{"formula": "NbWSe4", "sg": "Pm", "xc": "HISS+SOC", "calculated band gap [eV]": 0.00}
{"formula": "(101) tetragonal Al3 Cu1 Rh2 surface", "sg": "P4/mmm", "case": "11.2 Å thin film", "xc": "r²SCAN", "calculated band gap [eV]": 0.00}